First-principles data

PBEsol+D3(BJ) gives CsRbLi$_{4}$AsP (Pmm2) (remark: without LO-TO splitting) a highest zone-center phonon of 479 cm-1.
r2SCAN predicts that PbGeSTe (Cm) (remark: without LO-TO splitting) has a highest zone-center phonon of 267 cm-1.
HSE06 gives Ti3O (Cmmm) (remark: without LO-TO splitting) a highest zone-center phonon of 618 cm-1.
SevenNet-l3i5 (machine-learned potential) predicts that CaScSe$_{2}$ (R$\bar{3}$m) (remark: without LO-TO splitting) has a highest zone-center phonon of 208 cm-1.
r2SCAN gives Pb$_{5}$SnS$_{5}$Se (P3m1) (under biaxial strain of +3.6% in the (0001) plane) (remark: without LO-TO splitting) a highest zone-center phonon of 222 cm-1.
PBEsol gives RbKPtF6 (P312) (remark: without LO-TO splitting) a highest zone-center phonon of 573 cm-1.
PBEsol predicts that Y$_{2}$NiGe (Amm2) (remark: without LO-TO splitting) has a highest zone-center phonon of 212 cm-1.
PET-MAD-S 1.6 (machine-learned potential) gives In$_{5}$As$_{4}$Sb (R3m) (+0.75% strain applied along the [11$\bar{2}$0] axis) (remark: without LO-TO splitting) a highest zone-center phonon of 224 cm-1.
PET-OMat-S+D3(BJ) (machine-learned potential) gives monoclinic Cd2MgSeSTe (#8) ((001) biaxial strain, ε = +3%) (remark: without LO-TO splitting) a highest zone-center phonon of 324 cm-1.
PBEsol gives Na$_{4}$In$_{2}$PSb (Amm2) (remark: without LO-TO splitting) a highest zone-center phonon of 211 cm-1.
PBEsol predicts that SrCdOTe (P63mc) (remark: without LO-TO splitting) has a highest zone-center phonon of 502 cm-1.
AM05 gives Cu$_{2}$Si (P$\bar{6}$2m) (remark: without LO-TO splitting) a highest zone-center phonon of 362 cm-1.
SG4 gives LaBiGa$_{2}$O$_{6}$ (R3) (remark: without LO-TO splitting) a highest zone-center phonon of 684 cm-1.
PET-OMAD-S (machine-learned potential) predicts that CuNb2S5O (P1) (+4.5% uniaxial strain along [010]) (remark: without LO-TO splitting) has a highest zone-center phonon of 645 cm-1.
r2SCAN gives Fe$_{2}$BiSbO$_{8}$ (Immm) (+2.4% strain applied along the [100] axis) (remark: without LO-TO splitting) a highest zone-center phonon of 701 cm-1.
rev-vdW-DF2 predicts that Te$_{2}$As$_{2}$S (R$\bar{3}$m) (at 1 GPa) (remark: without LO-TO splitting) has a highest zone-center phonon of 224 cm-1.
BEEF-vdW gives AgHg$_{2}$GaTe$_{4}$ (I$\bar{4}$2m) (remark: without LO-TO splitting) a highest zone-center phonon of 170 cm-1.
r2SCAN predicts that B4P2BiSb (P-4m2) (remark: without LO-TO splitting) has a highest zone-center phonon of 706 cm-1.
r2SCAN predicts that NbPt2 (Fd-3m) (remark: without LO-TO splitting) has a highest zone-center phonon of 300 cm-1.
r2SCAN gives Cd3HgZn2S6 (P3m1) (remark: without LO-TO splitting) a highest zone-center phonon of 330 cm-1.
SevenNet-l3i5 (machine-learned potential) predicts that Ga$_{2}$SbBi (I$\bar{4}$2d) (remark: without LO-TO splitting) has a highest zone-center phonon of 171 cm-1.
PBEsol predicts that Ba$_{2}$RuRhSi$_{2}$ (P$\bar{4}$m2) (remark: without LO-TO splitting) has a highest zone-center phonon of 370 cm-1.
r2SCAN predicts that Sc$_{2}$CSb (P6$_{3}$/mmc) (remark: without LO-TO splitting) has a highest zone-center phonon of 537 cm-1.
HSE06 gives anti-ThCr2Si2-type La$_{2}$BiO$_{2}$ (under biaxial strain of -1.6% in the (001) plane) (remark: without LO-TO splitting) a highest zone-center phonon of 460 cm-1.